MACE-MPA-0 (machine-learned potential) predicts that InGa₃NP₂As [Pmm2, No. 25] (remark: without LO-TO splitting) has a highest phonon wavenumber at q = 0 (without LO–TO splitting) of 452 1/cm.
PET-OMAD-S (machine-learned potential) predicts that BaCaZn₂Ag₂ [P3̄m1, No. 164] (remark: without LO-TO splitting) has a highest phonon wavenumber at q = 0 (without LO–TO splitting) of 183 1/cm.
r²SCAN predicts that In₃AlP₂Sb₂ [P3m1, No. 156] (remark: without LO-TO splitting) has a highest phonon wavenumber at q = 0 (without LO–TO splitting) of 409 1/cm.
r²SCAN gives BaAu₂P₄ [Fddd, No. 70] (remark: without LO-TO splitting) a highest phonon wavenumber at q = 0 (without LO–TO splitting) of 455 1/cm.
r²SCAN gives Ca₃Ga₂O₆ [I4/mmm, No. 139] (under an applied pressure of 9 GPa) (remark: without LO-TO splitting) a highest phonon wavenumber at q = 0 (without LO–TO splitting) of 748 1/cm.
GGA-PBEsol predicts that Rb4SeTe [R-3m] (remark: without LO-TO splitting) has a highest phonon wavenumber at q = 0 (without LO–TO splitting) of 103 1/cm.
GGA-PBEsol gives ZrAlGa2 [P4/mmm] (on the lattice of ZrZnGa2) (remark: without LO-TO splitting) a highest phonon wavenumber at q = 0 (without LO–TO splitting) of 312 1/cm.
HSE06+D3(BJ) gives AlSeF [C2/m] (remark: without LO-TO splitting) a highest phonon wavenumber at q = 0 (without LO–TO splitting) of 704 1/cm.
r²SCAN predicts that BaSr₂Y [P4/mmm, No. 123] (remark: without LO-TO splitting) has a highest phonon wavenumber at q = 0 (without LO–TO splitting) of 117 1/cm.
HSE gives ordered Mg₀.₅Zn₀.₅Te [I4̄2d, No. 122] (-0.5% (110) biaxial strain) (remark: without LO-TO splitting) a highest phonon wavenumber at q = 0 (without LO–TO splitting) of 260 1/cm.
MACE-MPA-0 (machine-learned potential) predicts that Ni7Cu [Fm-3m] (on the lattice of Ni7Ag) (remark: without LO-TO splitting) has a highest phonon wavenumber at q = 0 (without LO–TO splitting) of 244 1/cm.
r²SCAN gives L21 Co₂MnSb (under an applied pressure of 3 GPa) (remark: without LO-TO splitting) a highest phonon wavenumber at q = 0 (without LO–TO splitting) of 248 1/cm.